DFT results

According to DFT-r2SCAN, cubic In2Pd in Fm-3m, #225 has a formation energy of -0.48 eV/atom.

According to DFT-r2SCAN, monoclinic Ag3GdP2S8 in C2/c, #15 has a formation energy of -0.67 eV/atom.

At the r2SCAN+rVV10 level, Cs2SnI5Cl in I4mm shows a formation energy of -1.20 eV/atom.

At the r2SCAN+rVV10 level, orthorhombic CuCaCs2Br5 in Cmc2_1, #36 shows a formation energy of -1.76 eV/atom.

According to r2SCAN+rVV10, triclinic C8H14N4O in P-1, #2 has a formation energy of -0.14 eV/atom.

According to DFT-r2SCAN, KAlTiO4 in P31c has a formation energy of -3.05 eV/atom.

According to r2SCAN+rVV10, CuAu-I-type GaSb0.5As0.5 has a formation energy of -0.29 eV/atom.

At the DFT-r2SCAN level, cubic Ni6Y2B in Fm-3m, #225 shows a formation energy of -0.35 eV/atom.

According to DFT-r2SCAN, Y2Ni4CuP3 in P-4m2 has a formation energy of -0.95 eV/atom.

According to r2SCAN+rVV10, orthorhombic GaInCa2Se5 in Cmc2_1, #36 has a formation energy of -1.39 eV/atom.

According to DFT-r2SCAN, monoclinic CuCaO2 in C2/m, #12 has a formation energy of -1.94 eV/atom.

At the DFT-r2SCAN level, monoclinic PtPd3Si4 in Pm, #6 shows a formation energy of -0.56 eV/atom.

At the r2SCAN+rVV10 level, rhombohedral SnMnTe2 in R-3m, #166 shows a formation energy of -0.37 eV/atom.

According to DFT-r2SCAN, Ba4PaIr3O12 in R-3m has a formation energy of -2.39 eV/atom.

According to r2SCAN+U, tetragonal TaHfFeO6 in P4_2nm, #102 has a formation energy of -3.00 eV/atom.

According to DFT-r2SCAN, RuZn4 in I4/m has a formation energy of -0.09 eV/atom.

At the r2SCAN+rVV10 level, triclinic As2Se2S in P-1, #2 shows a formation energy of -0.06 eV/atom.

According to r2SCAN+rVV10, orthorhombic CdTl2NaCl5 in Cmc2_1, #36 has a formation energy of -1.47 eV/atom.

According to DFT-r2SCAN, triclinic CsCl2N2O6 in P-1, #2 has a formation energy of -0.51 eV/atom.

At the DFT-r2SCAN level, hexagonal CoKH3 in P6_3/mmc, #194 shows a formation energy of -0.23 eV/atom.

According to r2SCAN+rVV10, trigonal Zn2KCs3Cl8 in P-3m1, #164 has a formation energy of -1.99 eV/atom.

According to DFT-r2SCAN, orthorhombic Na2DyWO8P in Ibca, #73 has a formation energy of -2.77 eV/atom.

According to r2SCAN+rVV10, monoclinic AcY2Tl3Se6 in C2/m, #12 has a formation energy of -1.61 eV/atom.

According to DFT-r2SCAN, orthorhombic Al6CuFe5 in Cmmm, #65 has a formation energy of -0.23 eV/atom.

According to DFT-r2SCAN, monoclinic Al3Zr2Si2 in C2/m, #12 has a formation energy of -0.54 eV/atom.

At the r2SCAN+rVV10 level, monoclinic Hf2Te3 in P2_1/m, #11 shows a formation energy of -0.91 eV/atom.

At the DFT-r2SCAN level, monoclinic ordered Mg0.5Zn1.5Pd in C2/c, #15 shows a formation energy of -0.46 eV/atom.

At the DFT-r2SCAN level, CeCu2Ge2 in I4/mmm shows a formation energy of -0.57 eV/atom.

According to r2SCAN+rVV10, orthorhombic BiCs5F2 in Cmcm, #63 has a formation energy of -1.67 eV/atom.

At the DFT-r2SCAN level, SrCaGa4 in Imm2 shows a formation energy of -0.56 eV/atom.

At the r2SCAN+U level, orthorhombic MnCsPO3F3 in C222_1, #20 shows a formation energy of -2.71 eV/atom.

At the DFT-r2SCAN level, monoclinic ZnCo2B in C2/m, #12 shows a formation energy of -0.13 eV/atom.